DFT results

AlAs, (110) film, about 10 Å thick / PBE / lattice constant a: 4.056 Å / b-axis lattice constant: 5.736 Å / nearest-neighbor distance averaged over all atoms: 2.463 Å / geometric thickness (center to center of the outermost atoms): 8.544 Å
tetragonal CrZr2B2 [P4/mbm], hafnium at the zirconium position (Hf_Zr), 1 out of 12 / r²SCAN (remark: not the ground state; doubtful: it includes the strain energy of another functional's geometry) / substitutional energy: -0.12 eV